Simulation summary

With rev-vdW-DF2, we obtain for the reaction CH3NC(CH3)NCH2* → CH3NC(CH3)NCH* + H* on Ru(10-11) (remark: not checked against measurements) a reaction energy with each species adsorbed separately of -0.56 eV.
Calculations on the reaction MoCp2* + O* → Mo(Cp)* + cyclo[CH(O)CHCHCHCH]* on Mo(110) with r²SCAN+rVV10//rev-vdW-DF2 (remark: this method puts whole depositions too far uphill) yield a reaction energy with each species adsorbed separately of 1.64 eV.